Computed values

According to r2SCAN+rVV10, the etch step (*O)2SiF2 + PF5(g) → (*O)SiF3 + *OPF4 (PF5 breaking the Si-O back bond; once the site has reacted with 1 HF) on OH-terminated amorphous SiO2 (4.1 OH nm⁻²) (reacting Si: initial d(Si-F) = 1.57, 1.58 Å, d(Si-O) = 1.59, 1.61 Å, 1.59 Å bond broken, 1.45 nm² supercell) (remark: one patch of a glass that a learned potential made; one site of one small amorphous model; the surface is metastable, as it has a lower form) has a length of the new Si-F bond in the product of 1.57 Å and a length of the new O-P bond in the product of 1.56 Å. At the r2SCAN+rVV10 level, the etch step (*N)2SiF2 + HF(g) + NH3(g) → (*N)SiF3 + *NH + NH3(g) (HF breaking the Si-N back bond, with NH3 as the proton's relay; once the site has reacted with 1 HF) on amorphous Si3N4 with 4.3 F and 4.3 NH per nm² (at the Si that starts bonded to F at 1.58, F at 1.58, N at 1.72 and N at 1.74 Å, whose 1.72 Å bond breaks, 1.16 nm² cell) (remark: its edge-sharing tetrahedra may be unusually reactive; one patch of a glass that a learned potential made; one site of one small amorphous model; the surface is metastable, as it has a lower form) shows a length of the new Si-F bond in the product of 1.57 Å and a length of the new N-H bond in the product of 1.01 Å. According to r2SCAN+rVV10, the etch step (*Si)2(*SiH)SiF + HF(g) → (*Si)2SiF2 + *SiH2 (HF breaking the Si-Si dimer bond; biaxially strained by +2%) on (2×1)-reconstructed Si(100) surface with each dimer atom capped by a single H (periodic slab with a lateral area of 1.23 nm²) has a length of the new Si-F bond in the product of 1.60 Å and a length of the new Si-H bond in the product of 1.48 Å. At the r2SCAN+rVV10 level, the etch step (*Ge)(*GeH)(*Si)SiF + HF(g) → (*Ge)(*GeH)SiF2 + *SiH (HF breaking the Si-Si back bond) on (2×1) Si0.5Ge0.5(100) with one hydrogen atom chemisorbed on each atom of the surface dimers (initial coordination shell of Si: F at 1.61 Å, Si at 2.36 Å, two Ge at 2.40 and 2.46 Å, rupture of the 2.36 Å bond, supercell area 1.22 nm²) (remark: one random arrangement of the alloy) shows a length of the new Si-F bond in the product of 1.60 Å and a length of the new Si-H bond in the product of 1.49 Å. At the r2SCAN+rVV10 level, the etch step (*NH)2(*O)Si(OH) + HF(g) → (*NH)2SiF(OH) + *OH (HF breaking the Si-O back bond, with a neighbouring group of the surface as the proton's relay) on amorphous Si2N2O surface with 1.7 NH2/nm², 3.4 OH/nm² and 3.4 NH/nm² (reacting Si: initial d(Si-O) = 1.62, 1.66 Å, d(Si-N) = 1.70, 1.73 Å, 1.66 Å bond broken, 1.18 nm² supercell) (remark: its edge-sharing tetrahedra may be unusually reactive; one patch of a glass that a learned potential made; one site of one small amorphous model; the surface is metastable, as it has a lower form) shows a length of the new Si-F bond in the product of 1.60 Å, a length of the new N-H bond in the product of 1.02 Å and a length of the new O-H bond in the product of 0.97 Å.